Calculated properties

Formula; Space group; Method; Remark; E_mix (ref. NiAl₃ and TiAl₃, both C2/m) [meV atom⁻¹]
TiNi2Al9; P-1; optB86b-vdW; doubtful: it includes the strain energy of another functional's geometry; 55.57